Calculated properties

Crystal, Symmetry, Case, Method, Remark, Result
gas-phase oxidative addition Ir(EtCp)(CO) + Si2H6 → Ir(EtCp)(SiH3)2(CO), -, -, ωB97M-V on a saddle from the learned potential OrbMol-v2, not checked against measurements; DFT didn't confirm this saddle; strong spin-orbit coupling is left out, transition-state electronic energy relative to the separated reactants (triplet path) -15.8 kJ/mol
α-aluminum oxide, R-3c, "pair made of a Ge dopant on an Al site and an O interstitial (Ge_Al–Oᵢ), charge 0, spin 1/2, about C1 symmetry, nucleus: Ge with 6 O at 1.83 to 2.03 Å, part of the defect, 2.77 Å from the atom with the most spin", PBEsol on HSE06 geometries, this charge is never the stable one, quadrupole coupling eQVzz/h of ⁷³Ge 29.4 MHz; net spin on the atom (in its Voronoi cell) -0.004 electrons
the reaction Hf(NH)Br* → HfBr* + NH* on Hf/N-terminated HfN(100), -, -, r2SCAN+rVV10//rev-vdW-DF2, the same calculation in rev-vdW-DF2 missed its lab check, activation barrier from the adsorbed reactant 2.82 eV
wurtzite-type Zn₀.₆₇Mg₀.₃₃O containing Sn at 4.17% of cation sites and charge-balancing cation vacancies at 4.17% of cation sites, -, "stress-free, one quasi-random Zn28Mg16Sn2O48 cell", HSE06 on r2SCAN+rVV10 geometries, this method missed its lab check, calculated band gap (counting any defect levels) 3.00 eV
gas-phase conversion of CuI to Cu(SiHCl₂) via silylation by SiH₂Cl₂ with release of HI, -, -, CCSD(T)//ωB97X-D3(BJ), not checked against measurements, reaction enthalpy at 298 K 103.2 kJ/mol
"Si dangling bond backed by Si_2O, with added OH, in the interface region of HfSiO₄ on a Si(001) substrate", -, "0.6 Å into the Si from interface 2, the lower (001) face of Si against HfSiO4", DFT-r2SCAN, "one site in one model; the site was built around H, so may be tight; a lower structure may be missing; not checked against measurements", "passivation reaction energy (negative if exothermic) exchanging atoms with O2 molecules and H2 molecules (Fermi level at mid-gap of Si) -4.49 eV; passivation reaction energy (negative if exothermic) from H2O, releasing 1/2 H2 (Fermi level at mid-gap of Si) -2.01 eV"
the gas-phase protolysis ScCl3 + CH3CH2OH → Sc(CH3CH2O)Cl2 + HCl, -, -, ωB97X-D3(BJ), -, reaction entropy at 298 K and 1 bar 2.7 J/(mol K); zero-point contribution to the reaction enthalpy -11.0 kJ/mol
Ir, Fm-3m, "cleavage through a sheet of Rh on Ir sites in the (111) plane, 3.91 Rh per nm² or 1 per 4 primitive cells of the plane, neutral cell, cut between atomic planes 2.22 Å apart, with Rh on the relaxed surface after cleaving", DFT-r2SCAN, -, work function (of the face with Rh) 5.44 eV
"Ru(0001)-p(2×2)-O (θ = 1/4, hcp sites)", -, "surface O atom (bonded to 3 Ru, and to Ru of the adsorbate; 0.1 Å above the adsorbate-free surface's top heavy atom) beside reacted (benzene)(1,3-cyclohexadiene)ruthenium (split into C6H8Ru (on O and Ru) and C6H6 (with no bond to the surface)), coverage 0.99 per nm²", PBEsol ΔSCF on r2SCAN+rVV10 geometries, "its lab check passed, but had no case like this; other products may be lower", "core-level O 1s binding energy (from the Fermi level, calibrated to one measured line) 530.99 eV"
o-hafnia, Pca2₁, "pair made of a Ti dopant on a Hf site and a missing O atom (Ti_Hf–V_O), charge +1, spin 1/2, on the O site with 4 Hf at a mean 2.18 Å, about C1 symmetry, nucleus: O with 1 Ti at 1.91 Å and 2 Hf at 2.12 to 2.13 Å, 1.91 Å from the atom with the most spin", DD-PBE0 on HSE06 geometries, the electron may be partly the host's own, isotropic ¹⁷O hyperfine coupling a 4.27 MHz; axial ¹⁷O hyperfine coupling b (A∥ = a + 2b) -0.81 MHz; quadrupole coupling eQVzz/h of ¹⁷O 1.59 MHz; net spin on the atom (in its Voronoi cell) -0.002 electrons
single Sn adatom at a densely packed step edge of Nb(110), -, -, transition-state theory on r2SCAN+rVV10 with PBEsol's prefactor, this method missed its lab check on barriers; the slab's magnetism may be an artefact, rate per path of hopping along the step's foot (25 °C) 130000 s⁻¹; rate per path of hopping along the step's foot (100 °C) 3.6e+06 s⁻¹; rate per path of hopping along the step's foot (250 °C) 1.6e+08 s⁻¹; rate per path of hopping along the step's foot (400 °C) 1.3e+09 s⁻¹
surface reaction SiH₃N(CH₃)₂(ad) → SiH₂N(CH₃)₂(ad) + H(ad) on the Si termination of C54-TiSi₂(111) in the presence of 13.2 preadsorbed F atoms per nm², -, 1.36 nm² cell, rev-vdW-DF2, "this method missed its lab check on clean surfaces' barriers; the surface itself rearranges; the layer rearranges into a lower form than its reference; it may split as it lands; the layer has a lower arrangement that the search missed; the barrier may be too high, as the path starts above the reactants' lowest state; counts from the reactant's rearranged layer; the top may be too high, as its layer is in a higher form than the reactant's; the search may have missed a lower arrangement of the layer; may include a further rebuilding of the surface; the layer is metastable", activation barrier from the adsorbed reactant 1.31 eV
"SiO₂ on Si(001), model 2", -, "Si dangling bond (backed by three Si, a centre of the Pb family) near the interface, 1.2 Å into the Si from interface 2, total charge 0, reaction: Si-H + NH3 → Si-NH2 + H2", DFT-r2SCAN, one path at one site in one model; the bonds that change differ from those named; the products have a lower arrangement; only H's modes are counted; not checked against measurements, zero-point correction to the forward barrier (with hydrogen) -0.203 eV; zero-point correction to the forward barrier (with deuterium) -0.144 eV; zero-point correction to the reverse barrier (with hydrogen) -0.046 eV; zero-point correction to the reverse barrier (with deuterium) -0.033 eV; zero-point correction to the reaction energy (with hydrogen) -0.157 eV; zero-point correction to the reaction energy (with deuterium) -0.111 eV
gaseous Sc(NH2)(NEtMe)2, -, name: amidobis(ethylmethylamido)scandium, ωB97X-D3(BJ), -, zero-point energy 6.678 eV
Ga₂O₃ in the amorphous phase, -, "O atom (bonded to 3 Ga; 2.56 Å from the defect) at an O vacancy holding one H (charge +1; as H on metal; the missing O was bonded to 3 Ga; nearest metals Ga at 1.9 Å, Ga at 2.0 Å, Ga at 2.4 Å, Ga at 2.8 Å and Ga at 3.6 Å)", DFT-r2SCAN, "not checked against measurements; a learned potential made the glass; without the cell's charged background, about 0.2 eV higher per unit of positive charge; with the core hole its sign may differ", initial-state O 1s binding-energy shift (relative to its element's mean in the defect-free film) 0.95 eV; initial-state O 1s binding-energy shift (relative to the same atom without the defect) 0.52 eV
bixbyite indium(III) oxide, Ia-3, "Mo dopant on an In site (Mo_In), charge +2, spin 1/2, on the In site with 6 O at a mean 2.19 Å, about C2 symmetry, nucleus: In with 6 O at 2.16 to 2.31 Å, 3.82 Å from the atom with the most spin, mean of 2 alike", DFT-HSE06, "rough, as it's sensitive to the k-mesh; the isotropic part lacks core polarization", principal ¹¹⁵In hyperfine value (smallest in size) 7.74 MHz; principal ¹¹⁵In hyperfine value (middle in size) 7.93 MHz; principal ¹¹⁵In hyperfine value (largest in size) 9.78 MHz
ferroelectric o-phase (Pca21) ZrO₂ (001) layer between two grounded Pd (111) contacts, -, "8 cation planes thick, fcc Pd strained to fit the film, abrupt single-domain model, polarization counted from cubic fluorite", self-consistent HSE06 on r2SCAN+rVV10 geometries, the same calculation in HSE06 missed its lab check; the electrode is strained by up to 5.9%; a hybrid is unreliable in the metal, electron barrier (interface that the polarization points away from) 2.65 eV; electron barrier (interface that the polarization points toward) 3.37 eV; hole barrier (interface that the polarization points away from) 2.88 eV; hole barrier (interface that the polarization points toward) 2.16 eV
clean Ge-terminated Si(001)-(2×1), -, "neutral N atom on Si's site, 2.36 nm² cell", r2SCAN+rVV10, includes a rearrangement of the surface, mean length of the N atom's bonds to the host (in the second atomic layer) 2.02 Å; mean length of the N atom's bonds to the host (in the third atomic layer (between the dimer rows)) 1.83 Å; mean length of the N atom's bonds to the host (in the third atomic layer (under a dimer row)) 1.96 Å; mean length of the N atom's bonds to the host (in the fourth atomic layer (between the dimer rows)) 1.83 Å; mean length of the N atom's bonds to the host (in the fourth atomic layer (under a dimer row)) 1.82 Å; mean length of the N atom's bonds to the host (in the sixth atomic layer) 1.84 Å
Al₀.₂₅Ga₀.₇₅N(0001)–Al₂O₃ interface structure, -, Al atom (bonded to 1 O at 1.81 Å and 3 N at 1.89 to 1.91 Å; bonded to the added O; 1.7 Å into the Al0.25Ga0.75N from the interface at the N face (000-1) of Al0.25Ga0.75N) at an N dangling bond (backed by two Ga and one Al) with O in place of the N (charge 0; 1.2 Å into the Al0.25Ga0.75N from the interface at the N face (000-1) of Al0.25Ga0.75N) in a stack, r2SCAN ΔSCF on HSE06 geometries, atoms' shifts narrowly missed their lab check; one small model of the interface; the glass has partly ordered; the frozen core made Al's shifts 12% off in test molecules, core-level Al 2p binding-energy shift (relative to the mean line inside the Al0.25Ga0.75N without the defect) 0.41 eV
Si₂₂C₂₂O₃₃H₆₆ supercell representing low-k OSG (SiCOH) with one terminal methyl per Si, -, "reaction Si-CH3 + HBr → Si-Br + CH4 of one molecule with one Si-CH3 bond, at one 1.85 Å bond picked for a low product, with the attacked Si bonded to 2 O and 2 C, and the leaving C to 3 H and 1 Si at angles of 111°, 111° and 112° to the bond", r2SCAN+rVV10, this method missed its lab check on reaction energies; the glass is a bond-switching model, "free energy of reaction (each gas at 1 bar, with the by-product removed to the gas, 25 °C) -1.08 eV; free energy of reaction (each gas at 1 bar, with the by-product removed to the gas, 400 °C) -1.04 eV; free energy of reaction (each gas at 1 bar, with the by-product removed to the gas, 900 °C) -0.94 eV"
amorphous indium-zinc oxide (1:3 In:Zn), -, "O atom (bonded to 1 In and 3 Zn; 3.52 Å from the defect) at an O vacancy with one H 4.1 Å away (charge -1; as H on metal; the missing O was bonded to 1 In and 3 Zn; the metals nearest to the vacant site are In at 1.4 Å, Zn at 1.8 Å, Zn at 2.1 Å, Zn at 2.7 Å and Zn at 3.3 Å)", HSE06 on r2SCAN geometries, "such values missed their lab check; a learned potential made the glass; it may ionize in a larger cell; metals trap two of the electrons, and in HSE06 such forms are almost never as stable as charge +1; the sign means little, as η is near 1", quadrupole coupling C_Q of ¹⁷O -2.48 MHz
diamond (110) face with all other surface sites capped by H atoms, -, "reaction Cl* → Cl(g) (desorption of a radical) at a surface C atom, a neighbouring C bears H, 1.07 nm² cell", HSE06-D3(BJ)//r2SCAN+rVV10, not checked against measurements, desorption energy 3.20 eV
Co(Me-amd)2 adsorbed on Si-terminated CoSi2(111) precovered with 6.1 Co per nm², -, "1.49 nm² cell, Me-amd: N,N'-dimethylacetamidinate", r2SCAN+rVV10//rev-vdW-DF2, "the same calculation in rev-vdW-DF2 missed its lab check on clean surfaces; may include the slab's own magnetism; may be bound too weakly, as this method favours another spin", adsorption energy (negative if bound) -4.05 eV
unsupported (-111) nanosheet comprising 6 cationic layers of m-ZrO₂ (P21/c), -, "bare, doped with 1 Ce for Zr per 44 Å² cell, dopants in the outermost cation layer", r2SCAN on r2SCAN+rVV10 geometries, the same calculation in r2SCAN+rVV10 missed its lab check, segregation energy from the film's middle (negative if favorable) -0.936 eV per Ce